First-principles data

Formula; System; Method; Mean bond distance of the stretching bonds [Å]
Q³ α-cristobalite SiO2(101) surface (4.9 SiOH nm⁻²); "band of the O-H stretch of weakly hydrogen-bonded OH bonded to Si (the higher in wavenumber of 2 such; 2 modes per cell) at the reacting site before the step O-H* + Hf(MeCp)2Me(OMe) → O-Hf(MeCp)Me(OMe)* + MeCpH, cell covering 1.6 square nanometres"; rev-vdW-DF2; 0.976